According to DFT-r2SCAN, AgPtSrBa (Amm2) has a density of states at the Fermi level of 0.44 per eV per atom.